First-principles data

## Si0.5Ge0.5(100)-(2×1) with one H per dimer atom and 3.3 Cl per nm² substituted for H, recoil ejection of SiCl from the surface, single trajectory, E_recoil = 9.558 eV, SiCl kicked collectively along the outward normal, 2 Si–Si + 1 Si–Ge bonds to the surface, Si depth 2.00 Å below the top atom, cell area 1.22 nm², 0 K
r2SCAN molecular dynamics results
normal component of the SiCl kinetic energy after 108.08 fs: 1.34 eV
normal component of the SiCl kinetic energy after 134.48 fs: 1.11 eV